When Sn3HfO8 in #3 is calculated with mBJ, the effective mass of electrons is 0.37 mₑ.
When C2HgN2Se2 in C2/m is calculated with HSE06+D3, the effective mass of electrons is 0.63 mₑ.
We ran HSE06+D3(BJ) on C4S6 in P21/c (remark: doubtful) and found that its effective mass of electrons is 1.48 mₑ.
We ran OFR2 on AlGa5P2Sb4 in #5 and found that its effective mass of electrons is 0.06 mₑ.